Simulation summary

gas-phase ion-pair formation e⁻ + SiMe(NCO) → SiMe⁺ + NCO⁻ + e⁻ by ωB97M-V//ωB97X-D3(BJ) (remark: not checked against measurements) -> thermochemical threshold Eth(0 K) 8.17 eV
electron-impact ion-pair formation of Ag⁺ and S⁻ from gas-phase AgS by r²SCAN-D4//ωB97X-D3(BJ) (remark: not checked against measurements) -> thermochemical threshold Eth(0 K) 8.10 eV
gas-phase dissociative ionization e⁻ + TiCp2Cl2 → TiCpCl2 + Cp⁺ + 2 e⁻ by PBE0-D3(BJ)//ωB97X-D3(BJ) (remark: not checked against measurements) -> thermochemical threshold Eth(0 K) 10.48 eV
gas-phase ion-pair formation e⁻ + Mg(OEt)2 → Mg(OEt)⁻ + OEt⁺ (rearranged) + e⁻ by ωB97M-V//ωB97X-D3(BJ) (remark: not checked against measurements) -> thermochemical threshold Eth(0 K) 9.02 eV
gas-phase dissociative ionization e⁻ + AlCl3(NCMe) → AlCl3⁺ + MeCN + 2 e⁻, NCMe: acetonitrile by B2GP-PLYP-D3(BJ)//ωB97X-D3(BJ) (remark: not checked against measurements) -> thermochemical threshold Eth(0 K) 12.65 eV
gas-phase dissociative ionization e⁻ + Hacac → CH3CCHC(O)CH3⁺ + OH + 2 e⁻, parent molecule: acetylacetone (enol) by PBE0-D3(BJ)//ωB97X-D3(BJ) -> thermochemical threshold Eth(0 K) 12.61 eV
the gas-phase ion-pair formation e⁻ + ZrClI → ZrI⁺ + Cl⁻ + e⁻ by CCSD(T)//ωB97X-D3(BJ) (remark: not checked against measurements) -> thermochemical threshold Eth(0 K) 8.27 eV
gas-phase dissociative ionization e⁻ + InCl3(OMe2) → InCl3 + Me2O⁺ + 2 e⁻ by r²SCAN-D4//ωB97X-D3(BJ) (remark: not checked against measurements) -> thermochemical threshold Eth(0 K) 10.49 eV
the gas-phase dissociative ionization e⁻ + NbOF3 → NbOF2 + F⁺ + 2 e⁻ by CCSD(T)//ωB97X-D3(BJ) (remark: not checked against measurements; some of this molecule's thresholds have a large triples correction) -> thermochemical threshold Eth(0 K) 23.54 eV
ionizing collision of an electron with a free CoF₂ molecule producing CoF + F⁺ + 2e by B2GP-PLYP-D3(BJ)//ωB97X-D3(BJ) (remark: not checked against measurements; a ground state's spin is unsure) -> thermochemical threshold Eth(0 K) 22.88 eV
gas-phase dissociative electron attachment e⁻ + TaF5(SMe2) → TaF4(SMe2)⁻ (as loosely held pieces) + F by PBE0-D3(BJ)//ωB97X-D3(BJ) (remark: not checked against measurements) -> thermochemical threshold Eth(0 K) 4.81 eV
gas-phase dissociative ionization e⁻ + Ir(hfac)(C2H4) → Ir(C2H4) + hfac⁺ (rearranged) + 2 e⁻, hfac: hexafluoroacetylacetonato by ωB97M-V//ωB97X-D3(BJ) (remark: not checked against measurements) -> thermochemical threshold Eth(0 K) 13.90 eV
gas-phase ion-pair formation e⁻ + ZnEt(OSiMe3) → ZnEt⁺ + OSiMe3⁻ + e⁻ by ωB97M-V//ωB97X-D3(BJ) (remark: not checked against measurements) -> thermochemical threshold Eth(0 K) 8.62 eV
gas-phase dissociative ionization e⁻ + GaMe2(dmp) → GaMe(dmp)⁺ + CH3 + 2 e⁻, dmp: 3-dimethylaminopropyl by r²SCAN-D4//ωB97X-D3(BJ) (remark: not checked against measurements) -> thermochemical threshold Eth(0 K) 7.83 eV
gas-phase SH⁺ formation via e⁻ + Hf(SH)₂ → Hf(SH) + SH⁺ + 2e⁻ by PBE0-D3(BJ)//ωB97X-D3(BJ) (remark: not checked against measurements) -> thermochemical threshold Eth(0 K) 14.45 eV
reaction WSF₃(g) + e⁻ → WF₃⁻(g) + S(g) by r²SCAN-D4//ωB97X-D3(BJ) (remark: not checked against measurements) -> thermochemical threshold Eth(0 K) 4.16 eV
the gas-phase dissociative ionization e⁻ + CoCp(CO)2 → Co(CO)2⁺ + Cp + 2 e⁻ by PBE0-D3(BJ)//ωB97X-D3(BJ) (remark: not checked against measurements) -> thermochemical threshold Eth(0 K) 10.23 eV
gas-phase dissociative ionization e⁻ + LaCl2(NHMe) → LaCl(NHMe)⁺ + Cl + 2 e⁻ by PBE0-D3(BJ)//ωB97X-D3(BJ) (remark: not checked against measurements) -> thermochemical threshold Eth(0 K) 10.60 eV
reaction RuFCl₂(g) + e⁻ → RuCl₂⁻(g) + F(g) by CCSD(T)//ωB97X-D3(BJ) (remark: not checked against measurements) -> thermochemical threshold Eth(0 K) 0.61 eV
reaction MoCl₂Br₃(g) + e⁻ → MoCl₂Br₂⁻(g) + Br(g) by r²SCAN-D4//ωB97X-D3(BJ) (remark: not checked against measurements) -> thermochemical threshold Eth(0 K) -1.16 eV
gas-phase dissociative ionization e⁻ + BH3(py) → BH2(py) + H⁺ + 2 e⁻, py: pyridine by CCSD(T)//ωB97X-D3(BJ) (remark: not checked against measurements) -> thermochemical threshold Eth(0 K) 16.63 eV
electron-impact ion-pair formation of Te⁺ and S⁻ from gas-phase TeS by PBE0-D3(BJ)//ωB97X-D3(BJ) (remark: not checked against measurements) -> thermochemical threshold Eth(0 K) 10.33 eV
gas-phase dissociative electron attachment e⁻ + InMeF(dmp) → InF(dmp)⁻ + CH3, dmp: 3-dimethylaminopropyl by r²SCAN-D4//ωB97X-D3(BJ) (remark: not checked against measurements) -> thermochemical threshold Eth(0 K) 1.09 eV
gas-phase dissociative electron attachment e⁻ + WMe4 → WMe3 + CH3⁻ by PBE0-D3(BJ)//ωB97X-D3(BJ) (remark: not checked against measurements) -> thermochemical threshold Eth(0 K) 3.00 eV